Simulation summary

crystal, case, method, remark, result
AlCl₃F on the Al-terminated (110) surface of Al₃Ta precovered with 8.6 F/nm², slab area 1.4 × 10⁻¹⁴ cm² per cell, r²SCAN+rVV10//rev-vdW-DF2, the same calculation in rev-vdW-DF2 missed its lab check on clean surfaces; the surface itself rearranges; an adsorbed state may be short-lived, "formation energy ΔE_f with respect to solid aluminum and gaseous HCl, HF and H₂ -7.02 eV"
SiH₂Cl adsorbed on Si-terminated TaSi₂(101̄2) with 11.8 × 10¹⁴ atoms/cm² of predeposited Si, slab area 1.53 × 10⁻¹⁴ cm² per cell, RPBE//rev-vdW-DF2, the same calculation in rev-vdW-DF2 missed its lab check on clean surfaces, "formation energy relative to SiH₄(g), HCl(g) and H₂(g) -1.11 eV; ΔE_ads relative to the clean surface (positive = weaker adsorption) -0.12 eV"
"cyclo[C(CH₂)CCHCHCH] on ZrAl₃(110) (D0₂₃ phase), Al-terminated", -, RPBE//rev-vdW-DF2, the same calculation in rev-vdW-DF2 missed its lab check, "formation energy (reference species: CH₄(g), H₂(g)) 8.19 eV"
SiHCl2 adsorbed on Si-terminated NbSi2(10-12) precovered with 3.9 N(CH3)2 per nm², 1.53 nm² cell, r²SCAN+rVV10//rev-vdW-DF2, "the same calculation in rev-vdW-DF2 missed its lab check on clean surfaces; the surface itself rearranges; the layer rearranges into a higher form than its reference, and a lower one may exist", "formation energy relative to HCl(g), SiH₄(g) and H₂(g) -1.75 eV; ΔE_ads relative to the clean surface (positive = weaker adsorption) 0.83 eV"
OH on Rh(111) in the presence of preadsorbed Cp (1.9 × 10¹⁴ cm⁻²), slab area 1.57 × 10⁻¹⁴ cm² per cell, r²SCAN+rVV10//rev-vdW-DF2, the same calculation in rev-vdW-DF2 missed its lab check on clean surfaces; the slab's lower magnetic state isn't used, "formation energy (reference species: H₂O(g), H₂(g)) -0.14 eV"
O vacancy in the near-interface region of amorphous SiO₂ on a single MoS₂ layer, "4.0 Å inside amorphous SiO₂ from interface 2, site coordinated by 2 Si, Fermi level at the valence band maximum of single-layer MoS₂, relative to O₂ molecules", r²SCAN+rVV10, one site in one model; not checked against measurements, E_form(q = +2) 7.12 eV; E_form(q = +1) 6.64 eV; E_form(q = 0) 5.90 eV
"SiH₃* on CH₂CHCH₂-precovered Ni-terminated δ-Ni₂Si(100) (cell axes ordered b < a < c, 2.9 CH₂CHCH₂ per nm²)", slab area 1.05 × 10⁻¹⁴ cm² per cell, r²SCAN+rVV10//rev-vdW-DF2, "the same calculation in rev-vdW-DF2 missed its lab check on clean surfaces; the layer rearranges into a higher form than its reference, and a lower one may exist", "formation energy (reference species: SiH₄(g), H₂(g)) -1.31 eV; ΔE_ads relative to the clean surface (positive = weaker adsorption) 0.88 eV"
NiCp adsorbed on Si-terminated NiSi2(111) precovered with 15.6 Si per nm², 1.15 nm² cell, r²SCAN+rVV10//rev-vdW-DF2, the same calculation in rev-vdW-DF2 missed its lab check on clean surfaces, "ΔE_f (vs. Ni(s), CH₄(g), H₂(g)) 5.78 eV; ΔE_ads relative to the clean surface (positive = weaker adsorption) 0.51 eV"